Calculated properties

- reduced-density amorphous InGaZnO4 (ρ = 5.53 g cm⁻³), Ga atom (bonded to 5 O; 3.69 Å from the defect) at an O vacancy (charge +2; the missing O was bonded to 2 In and 1 Ga; nearest metals In at 2.1 Å, In at 2.5 Å, Ga at 2.6 Å, Ga at 3.2 Å and Zn at 3.6 Å): r²SCAN (remark: such values missed their lab check; a learned potential made the glass; includes a lasting rearrangement of the glass) ⁷¹Ga quadrupole coupling C_Q (eQV_zz/h) 11.1 MHz, EFG asymmetry parameter η 0.16